compound, space group, case, method, remark, result
orthorhombic In2Sr3P4(001) surface, Pnnm, 4.3 Å thick film, TASK, -, electron affinity χ 1.72 eV
Ca3Pd2, P4/mbm, -, DFT (PBEsol), -, B_0 48 GPa
triclinic AuSbS2, P-1, "cadmium-on-antimony substitution, sublattice concentration 1/8", optPBE-vdW, doubtful: it includes the strain energy of another functional's geometry, substitutional energy 0.64 eV
monoclinic HfLaBa2O6, C2/m, "scandium-on-hafnium substitution, sublattice concentration 1/4", HSE06 hybrid DFT, -, DOS near E_F (about ±0.4 eV) 0.743 states/eV per atom